First-principles data

Formula; Symmetry; Theory; Remark; Total magnetic moment per atom [Bohr magnetons per atom]
AsGaN4Zn2; I-4; HSE; -; 0.00
silver palladium fluoride (Ag2PdF4); I4/mmm; r²SCAN; -; 0.00
Ag3AsSe4; P-43m; r²SCAN; -; 0.00
intermetallic TiTa6W5; P2/m; r²SCAN; -; 0.00
yttrium iron aluminum oxide (Y7FeAl24O48); C2; r²SCAN; the magnetic order is undecided; 0.06
TaNbO4; I41; r²SCAN; -; 0.00
CdBe4Te5; I-4; r²SCAN; -; 0.00
AuTaO3; C2/m; r²SCAN+rVV10; -; 0.00
lithium copper gallium sulfide (LiCuGa2S4); I-4; HSE06+D3; -; 0.00
O2SeY2; P-3m1; r²SCAN; -; 0.00
lanthanum iridium germanide (La2Ir3Ge5); Ibam; r²SCAN; -; 0.00
ordered Mg0.5Hg0.5S; P-4m2; r²SCAN+rVV10; -; 0.00